At the HLE17 level, Ir₃NiSc₄ (I4/mmm) shows a density of states N(E) averaged over approximately EF ± 0.2 eV of 0.491 states/eV per atom. At the PBEsol level, OsFrF₆ (R-3m) (+2% biaxial strain in the (10-10) plane, other dimensions held) shows a maximum atom-resolved spin moment of 1.589 Bohr magnetons, a strain energy per atom of 1.294 meV/atom and an average in-plane normal stress (+ tensile, − compressive) of 0.485 GPa. According to r2SCAN, KO₂Cl (Cmcm) has a static k value of 7. At the r2SCAN level, AlGaAs₂Sb₄ (Cm) (remark: without LO-TO splitting) shows a highest Γ-point phonon frequency of 270 1/cm. According to r2SCAN, Mn3WV8 (P-4m2) (remark: doubtful) has an average volume per atom of 14 Å³/atom. According to r2SCAN, Ti₃HfCN₂ (Imm2) has an e-ph coupling constant of 0.793 and an electron mean free path at room temperature of 2.535 nm. At the PBEsol level, AlSc₅N₆ (Cmmm) (remark: without LO-TO splitting) shows a highest Γ-point phonon frequency of 628 1/cm. According to PET-OMAD-S (machine-learned potential), PdTa₃ (Pm-3n) has a shear modulus (VRH average) of 95.68 GPa, a Young's modulus (Voigt–Reuss–Hill average) of 248.1 GPa, a C11 of 393.2 GPa, a C12 of 107.9 GPa, a C44 of 72.86 GPa and a Poisson's ratio (Voigt–Reuss–Hill average) of 0.296. According to PBEsol, ReO3-type calcium zirconium hexafluoride (+1.6% biaxial strain in the (001) plane) has an average volume per atom of 20 Å³/atom. According to r2SCAN+rVV10+SOC, W₄Se₅Te₃ (P3m1) has an E_form of -0.4 eV/atom. According to r2SCAN, Sr₄Po₃S (Pm-3m) has an average volume per atom of 37 Å³/atom. According to LDA, lanthanum(II) bromide (R3m) (-1.2% biaxial strain in the (0001) plane) (remark: doubtful: the average over energy may be far from the value at the Fermi level itself, and can even change the other way) has a density of states N(E) averaged over approximately EF ± 0.2 eV of 1.465 states/eV per atom. At the r2SCAN level, Al₂BaSiSe₆ (P1) (remark: without LO-TO splitting) shows a highest Γ-point phonon frequency of 439 1/cm. At the SCAN+rVV10 level, Pd₄Se (P-42₁c) (-3% biaxial strain in the (001) plane) shows a density of states N(E) averaged over approximately EF ± 0.2 eV of 0.419 states/eV per atom, a strain energy per atom of 12.64 meV/atom and an average in-plane normal stress (+ tensile, − compressive) of -4.233 GPa. At the BEEF-vdW level, Rb2MoF4Br2 (I4/mmm) shows an E_form of -2.3 eV/atom. According to r2SCAN, Al₂CuRh (Fm-3m) has a density of 6.953 g/cm^3, a mean nearest-neighbour (NN) spacing of 2.576 Å, a length of lattice vector a of 5.949 Å and a ⟨dNN⟩ (Rh site, 8-fold coordination) of 2.576 Å.